Simulation summary

| compound | symmetry | case | functional | remark | calculated E_g [eV] |
|---|---|---|---|---|---|
| trigonal Hg6SSe5 | P3m1 | using the Cd6SSe5 cell parameters | HSE06+D3(BJ) | - | 0.00 |
| monoclinic ordered Sc0.5In0.5N | Cm | shear strain of +2.4% between the [001] and [010] directions | PBE | - | 1.46 |
| monoclinic Al6Cu2Mo2Ta | Cm | - | PBE | - | 0.00 |
| tetragonal BiSn2ScO6 | P4/mmm | - | PBEsol | doubtful | 0.00 |
| hexagonal ZrSiC2 | P6_3mc | (0001) in-plane biaxial strain of +1.2% | HSEsol | - | 1.55 |
| cubic TiNF | F-43m | using the HfNF cell parameters | GW (G0W0 from PBE) | - | 2.33 |
| Pt2SSe3 | - | sheet | HSE03 | - | 1.94 |
| monoclinic ordered Ge0.75Si0.25O2 | C2 | under biaxial strain of +1.6% in the (010) plane, other dimensions fixed | HSE06@PBE | - | 5.47 |